Calculated properties

formula  system  method  remark  result
*MoBr4 + *SiH3 → *MoBr3 + *SiH3Br on Si-terminated tetragonal-phase MoSi2(112)  -  harmonic transition-state theory on optB88-vdW//rev-vdW-DF2  the same calculation in rev-vdW-DF2 missed its lab check on barriers; only an estimate, as no saddle converged  common logarithm of the rate constant of the forward reaction in s⁻¹ per site, at 200 °C and unit coverages 6.2; common logarithm of the rate constant of the forward reaction in s⁻¹ per site, at 300 °C and unit coverages 7.0; common logarithm of the rate constant of the forward reaction in s⁻¹ per site, at 400 °C and unit coverages 7.6; log10 of the reverse rate constant in s⁻¹ at 300 °C, per site at unit coverages 1.2
scission of SiCl2CH3* into SiClCH3* and Cl* on the (011) face of IrSi terminated by Si (axes b < a < c)  -  harmonic transition-state theory on optB88-vdW//rev-vdW-DF2  the same calculation in rev-vdW-DF2 missed its lab check on barriers  log10(kf/s⁻¹) at 200 °C 12.5; log10(kf/s⁻¹) at 300 °C 12.5; log10(kf/s⁻¹) at 400 °C 12.5; log10 of the reverse rate constant in s⁻¹ at 300 °C, per site at unit coverages 7.6
reaction RuCp(CO)* → Ru(Cp)* + CO* on Ru(10-11)  -  harmonic transition-state theory on r²SCAN+rVV10//rev-vdW-DF2  the same calculation in rev-vdW-DF2 missed its lab check on barriers  log10(kf/s⁻¹) at 200 °C 7.3; log10(kf/s⁻¹) at 300 °C 8.4; log10(kf/s⁻¹) at 400 °C 9.1; log10 of the reverse rate constant in s⁻¹ at 300 °C, per site at unit coverages 7.5
the reaction cyclo[CH(O)CHCHCHCHCH]* → C6H6* + O* on Mo(111)  -  harmonic transition-state theory on RPBE//rev-vdW-DF2  -  log10(kf/s⁻¹) at 200 °C 8.6; log10(kf/s⁻¹) at 300 °C 9.4; log10(kf/s⁻¹) at 400 °C 9.9; log10 of the reverse rate constant in s⁻¹ at 300 °C, per site at unit coverages -1.4
bond scission of adsorbed CH3CO that gives CH3C* and O* on rhodium (211)  -  harmonic transition-state theory on optB88-vdW//rev-vdW-DF2  the same calculation in rev-vdW-DF2 missed its lab check on barriers  log10(kf/s⁻¹) at 200 °C 1.3; log10(kf/s⁻¹) at 300 °C 3.1; log10(kf/s⁻¹) at 400 °C 4.3; log10 of the reverse rate constant in s⁻¹ at 300 °C, per site at unit coverages 2.1
the reaction CH3C(O)O* + O* → CH2C(O)O* + OH* on Ni(111)  -  harmonic transition-state theory on r²SCAN+rVV10//rev-vdW-DF2  the same calculation in rev-vdW-DF2 missed its lab check on barriers; the barrier may be too low, as DFT didn't follow the whole path  common logarithm of the rate constant of the forward reaction in s⁻¹ per site, at 200 °C and unit coverages -0.6; common logarithm of the rate constant of the forward reaction in s⁻¹ per site, at 300 °C and unit coverages 1.6; common logarithm of the rate constant of the forward reaction in s⁻¹ per site, at 400 °C and unit coverages 3.1; log10 of the reverse rate constant in s⁻¹ at 300 °C, per site at unit coverages 6.5
reaction cyclo[CCCHCHCH]* → CCHCHCHC* on Ru/Si-terminated CsCl-type RuSi(110)  -  harmonic transition-state theory on r²SCAN+rVV10//rev-vdW-DF2  the same calculation in rev-vdW-DF2 missed its lab check on barriers  log10(kf/s⁻¹) at 200 °C 4.2; log10(kf/s⁻¹) at 300 °C 5.8; log10(kf/s⁻¹) at 400 °C 6.9; log10(k_−1/s⁻¹), reverse step, T = 300 °C 5.9
dissociation of Ta(NH2)Br* into Ta(NH)Br* and H* on N-terminated ε-TaN(10-11)  -  harmonic transition-state theory on optB88-vdW//rev-vdW-DF2  the same calculation in rev-vdW-DF2 missed its lab check on barriers  log10(kf/s⁻¹) at 200 °C 5.2; log10(kf/s⁻¹) at 300 °C 6.6; log10(kf/s⁻¹) at 400 °C 7.6; log10 of the reverse rate constant in s⁻¹ at 300 °C, per site at unit coverages -3.4
reaction Ir(MeCp)(chd)* + O* → Ir(cyclo[C(CH2)CHCHCHCH])(chd)* + OH* on Ir(111) precovered with 5.0 O per nm²  1.61 nm² cell, chd: 1,3-cyclohexadiene  harmonic transition-state theory on optB88-vdW//rev-vdW-DF2  the same calculation in rev-vdW-DF2 missed its lab check on clean surfaces' barriers; may be too fast, as any rise to the separated fragments isn't counted  common logarithm of the rate constant of the forward reaction in s⁻¹ per site, at 200 °C and unit coverages -0.9; common logarithm of the rate constant of the forward reaction in s⁻¹ per site, at 300 °C and unit coverages 1.4; common logarithm of the rate constant of the forward reaction in s⁻¹ per site, at 400 °C and unit coverages 3.0
CH3CHNCH3* → CH3CNCH3* + H* on Ni/Si-terminated NiSi(111)  -  harmonic transition-state theory on r²SCAN+rVV10//rev-vdW-DF2  the same calculation in rev-vdW-DF2 missed its lab check on barriers  log10(kf/s⁻¹) at 200 °C 7.8; log10(kf/s⁻¹) at 300 °C 8.8; log10(kf/s⁻¹) at 400 °C 9.5; log10 of the reverse rate constant in s⁻¹ at 300 °C, per site at unit coverages 6.3; log₁₀ of the surface reaction probability per collision from the gas phase at 300 °C 0.0
bond scission of adsorbed N(CH3)3 that gives CH3N(CH2)CH3* and H* on cobalt (0001)  -  harmonic transition-state theory on rev-vdW-DF2  this method missed its lab check on barriers  log10(kf/s⁻¹) at 200 °C 5.3; log10(kf/s⁻¹) at 300 °C 6.6; log10(kf/s⁻¹) at 400 °C 7.5; log10 of the reverse rate constant in s⁻¹ at 300 °C, per site at unit coverages 4.4; log₁₀ of the surface reaction probability per collision from the gas phase at 300 °C -1.9
Ti(NH3)Cl4* → Ti(NH2)Cl4* + H* on N/Ti-terminated TiN(100)  -  harmonic transition-state theory on rev-vdW-DF2  this method missed its lab check on barriers; a much lower path may exist  log10(kf/s⁻¹) at 200 °C -4.7; log10(kf/s⁻¹) at 300 °C -1.8; log10(kf/s⁻¹) at 400 °C 0.3; log10 of the reverse rate constant in s⁻¹ at 300 °C, per site at unit coverages 5.4
the reaction Hf(N(CH3)2)2(NH2)* → Hf(N(CH3)2)(NH2)* + N(CH3)2* on Hf/N-terminated HfN(100)  -  harmonic transition-state theory on RPBE//rev-vdW-DF2  the program warned about an electronic state  log10(kf/s⁻¹) at 200 °C 5.5; log10(kf/s⁻¹) at 300 °C 6.9; log10(kf/s⁻¹) at 400 °C 7.8; log10 of the reverse rate constant in s⁻¹ at 300 °C, per site at unit coverages 2.8
step in which adsorbed Ir(CH3)F5 and adsorbed H react to give adsorbed IrF5 and adsorbed CH4 on Al/Ir-terminated IrAl(110)  -  harmonic transition-state theory on optB88-vdW//rev-vdW-DF2  the same calculation in rev-vdW-DF2 missed its lab check on barriers; only an estimate, as no saddle converged  common logarithm of the rate constant of the forward reaction in s⁻¹ per site, at 200 °C and unit coverages 1.4; common logarithm of the rate constant of the forward reaction in s⁻¹ per site, at 300 °C and unit coverages 3.7; common logarithm of the rate constant of the forward reaction in s⁻¹ per site, at 400 °C and unit coverages 5.4; log10 of the reverse rate constant in s⁻¹ at 300 °C, per site at unit coverages -8.1
the reaction Cu(iPr-amd)* + O* → Cu(CH3CH(CH3)NC(CH3)NC(CH3)CH3)* + OH* on Cu(111)  iPr-amd: N,N'-diisopropylacetamidinate  harmonic transition-state theory on optB88-vdW//rev-vdW-DF2  the same calculation in rev-vdW-DF2 missed its lab check on barriers  common logarithm of the rate constant of the forward reaction in s⁻¹ per site, at 200 °C and unit coverages 7.1; common logarithm of the rate constant of the forward reaction in s⁻¹ per site, at 300 °C and unit coverages 8.3; common logarithm of the rate constant of the forward reaction in s⁻¹ per site, at 400 °C and unit coverages 9.1; log10 of the reverse rate constant in s⁻¹ at 300 °C, per site at unit coverages 1.1
reaction Cu(dmap)2* → Cu(CH3N(CH3)CH2C(CH3)O)(dmap)* + H* on Al-terminated θ-CuAl2(001)  dmap: 1-dimethylamino-2-propoxide  harmonic transition-state theory on optB88-vdW//rev-vdW-DF2  the same calculation in rev-vdW-DF2 missed its lab check on barriers; the barrier may be too low, as DFT didn't follow the whole path  log10(kf/s⁻¹) at 200 °C 2.2; log10(kf/s⁻¹) at 300 °C 4.2; log10(kf/s⁻¹) at 400 °C 5.6; log₁₀ of the surface reaction probability per collision from the gas phase at 300 °C 0.0
CHNH* → CNH* + H* on Al/Ni-terminated NiAl(110)  -  harmonic transition-state theory on optB88-vdW//rev-vdW-DF2  the same calculation in rev-vdW-DF2 missed its lab check on barriers  log10(kf/s⁻¹) at 200 °C 3.5; log10(kf/s⁻¹) at 300 °C 5.2; log10(kf/s⁻¹) at 400 °C 6.4; log10 of the reverse rate constant in s⁻¹ at 300 °C, per site at unit coverages 6.4
the reaction Mo((CH3)3CN)(NH2)* → Mo(NH2)* + (CH3)3CN* on Mo/N-terminated β-Mo2N(001)  -  harmonic transition-state theory on r²SCAN+rVV10//rev-vdW-DF2  the same calculation in rev-vdW-DF2 missed its lab check on barriers; the program warned about an electronic state  log10(kf/s⁻¹) at 200 °C -4.8; log10(kf/s⁻¹) at 300 °C -1.8; log10(kf/s⁻¹) at 400 °C 0.4
CHCHCHCHCCH(ads) → CHCHCH(ads) + CHCCH(ads) on PtSi(011) with Si termination, axes b < a < c  -  harmonic transition-state theory on optB88-vdW//rev-vdW-DF2  the same calculation in rev-vdW-DF2 missed its lab check on barriers  log10(kf/s⁻¹) at 200 °C -2.2; log10(kf/s⁻¹) at 300 °C 0.5; log10(kf/s⁻¹) at 400 °C 2.4; log10 of the reverse rate constant in s⁻¹ at 300 °C, per site at unit coverages 1.0
CH3N(CH3)CH2CHN(CH3)CH3(ads) → CH3N(CH3)CH2CHN(CH2)CH3(ads) + H(ads) on Si-terminated NiSi2(111)  -  harmonic transition-state theory on optB88-vdW//rev-vdW-DF2  the same calculation in rev-vdW-DF2 missed its lab check on barriers  log10(kf/s⁻¹) at 200 °C 2.9; log10(kf/s⁻¹) at 300 °C 4.6; log10(kf/s⁻¹) at 400 °C 5.8; log10 of the reverse rate constant in s⁻¹ at 300 °C, per site at unit coverages 4.8
the reaction cyclo[C(CH2CH3)(SiCl2)CHCHCHCH]* → cyclo[C(CH2CH3)(SiCl)CHCHCHCH]* + Cl* on Ni-terminated δ-Ni2Si(100) (axes b < a < c)  -  harmonic transition-state theory on RPBE//rev-vdW-DF2  -  log10(kf/s⁻¹) at 200 °C 9.6; log10(kf/s⁻¹) at 300 °C 10.2; log10(kf/s⁻¹) at 400 °C 10.6; log10 of the reverse rate constant in s⁻¹ at 300 °C, per site at unit coverages 9.8
the reaction CH3NCH* → CH3NC* + H* on Al/Rh-terminated RhAl(110)  -  harmonic transition-state theory on RPBE//rev-vdW-DF2  a much lower path may exist  log10(kf/s⁻¹) at 200 °C 6.1; log10(kf/s⁻¹) at 300 °C 7.6; log10(kf/s⁻¹) at 400 °C 8.6; log10 of the reverse rate constant in s⁻¹ at 300 °C, per site at unit coverages 1.1
the reaction Al(C2H5)2(MeCp)* → Al(C2H5)(MeCp)* + C2H5* on Al/Sc-terminated Al3Sc(111)  -  harmonic transition-state theory on RPBE//rev-vdW-DF2  -  log10(kf/s⁻¹) at 200 °C 6.0; log10(kf/s⁻¹) at 300 °C 7.1; log10(kf/s⁻¹) at 400 °C 7.9; log10 of the reverse rate constant in s⁻¹ at 300 °C, per site at unit coverages 5.7; log₁₀ of the surface reaction probability per collision from the gas phase at 300 °C -12.7
reaction Zr(CH3)(Cp)* → Zr(CH3)* + (Cp)* on Si-terminated ZrSi2(021) (axes c < a < b)  -  harmonic transition-state theory on rev-vdW-DF2  this method missed its lab check on barriers  log10(kf/s⁻¹) at 200 °C -7.7; log10(kf/s⁻¹) at 300 °C -3.8; log10(kf/s⁻¹) at 400 °C -1.1; log10 of the reverse rate constant in s⁻¹ at 300 °C, per site at unit coverages 4.9